formula  symmetry  case  functional  remark  result
rhombohedral Al₂Bi₂BaO₇  #155  -  PBEsol+D3(BJ)  doubtful  hole effective mass (harmonic mean over directions) 4.924 m_0
TaCo2  Fd-3m  +0.75% biaxial strain in the (001) plane  HISS  -  magnetic moment 0.83 Bohr magnetons per atom
monoclinic SnGeS₂Se₂  #8  +2% biaxial strain parallel to (100)  rev-vdW-DF2  doubtful: the gap is so narrow that the bands may be inverted  average electron effective mass 0.30 m_0
cubic PtNiNb₆  #200  -  SG4  -  K0 211 GPa